Calculations on the (110) surface of Au4Si (I-42m) (12.0 Å film) with HSEsol yield a work function of 4.55 eV. With rev-vdW-DF2, we obtain for a (100) slab of GeIn₂Pd₅ (Pbam) (8.4 Å thick film) a work function of 4.65 eV. Calculations on a (112̄0) slab of CuNbSe₂ (P6₃mc) (3.5 Å thick film) with BEEF-vdW yield a work function of 4.90 eV. Calculations on a (112̄0) slab of GaSrZn (P6₃/mmc) (9.1 Å thick film) with hybrid DFT (HSE06) yield a work function of 3.38 eV. With DFT (r2SCAN), we obtain for a (101) slab of Co₂CuPt₃ (P4/mmm) (7.8 Å thick film) a work function of 4.69 eV. Calculations on a (001) slab of Al₂NiSr (Cmcm) (10.7 Å thick film) with r2SCAN+rVV10 yield a work function of 3.86 eV. With DFT (PBEsol), we obtain for a (101̄0) slab of AuInY (P6̄2m) (13.2 Å thick film) a work function of 3.60 eV. Calculations on a (001) film of CrW (thickness ≈ 12 Å, Mo substituted for the outermost W) with MS-PBEl yield a work function of 3.86 eV. With DFT (r2SCAN), we obtain for the (11-20) surface of RuCu2Al6 (P-3m1) (8.1 Å film) a work function of 4.53 eV. With DFT (r2SCAN), we obtain for a sheet of AsSe₃Sn (P6₃mc) (thickness of 3 layers) a work function of 5.12 eV. Calculations on a (112̄0) slab of SnTe (P6₃/mmc) (10.8 Å thick film) with mBEEF yield a work function of 4.32 eV. When SnTe (cubic, Fm-3m) is measured, the work function is 5.4 eV (298 K). With hybrid DFT (HSE06), we obtain for a (100) slab of InPd₇ (I4/mmm) (5.9 Å thick film) a work function of 4.89 eV. With DFT (PBEsol), we obtain for a (100) slab of Mo₅Sc (C2/m) (19.1 Å thick film) a work function of 4.07 eV. With HSE12, we obtain for the (11-20) surface of Ti4BiN2S (P-6m2) (8.0 Å film) a work function of 3.81 eV. With DFT (PBEsol), we obtain for a (010) slab of AlSb (Cm) (4.8 Å thick film) a work function of 3.89 eV. Experimentally, AlSb (zincblende, F-43m) has a work function of 4.86 eV. With DFT (r2SCAN), we obtain for a (010) film of Au4AgSn (about 13 Å thick (on the ordered crystal's own axes), with In for the outermost Au) a work function of 3.81 eV.